DFT results

With PBEsol on HSE06 geometries, we obtain for the N_B defect in h-boron nitride [P63/mmc] (experimental lattice parameters, q = -1, S = 1/2, approximately Cs symmetry) (remark: a lower, rearranged state exists) a spin population summed over all B atoms of 0.20 electrons and a spin population summed over all N atoms of 0.80 electrons.
With r²SCAN on HSE06 geometries, we obtain for Cd_Ga–B_Ga in gallium mononitride (charge state 0, total spin 1/2, approximate point group C1) a spin population summed over all B atoms of -0.01 electrons, a spin population summed over all Cd atoms of 0.04 electrons, a spin population summed over all Ga atoms of -0.01 electrons and a spin population summed over all N atoms of 0.99 electrons.
With r²SCAN on HSE06 geometries, we obtain for Mg_Si–B_Si in 4H-carborundum (kk configuration on the Si sublattice in 4H, -2 charge state, total spin 1/2, near-C1 symmetry) a spin population summed over all B atoms of -0.01 electrons, a spin population summed over all C atoms of 0.91 electrons, a spin population summed over all Mg atoms of 0.06 electrons and a spin population summed over all Si atoms of 0.04 electrons.
With DD-PBE0 on HSE06 geometries, we obtain for Na_i–B_Si in α-quartz silicon(IV) oxide (charge state -1, total spin 1/2, approximate point group C1) (remark: this charge is never the stable one) a spin population summed over all B atoms of 0.00 electrons, a spin population summed over all Na atoms of 0.00 electrons, a spin population summed over all O atoms of 0.45 electrons and a spin population summed over all Si atoms of 0.55 electrons.